Calculated properties

According to r2SCAN, PtZn2SrGe in No. 107 has a bulk resistivity at room temperature of 18.7 μΩ-cm.
At the r2SCAN level, RhPt2 in No. 139 shows a bulk resistivity at room temperature of 11.5 μΩ-cm.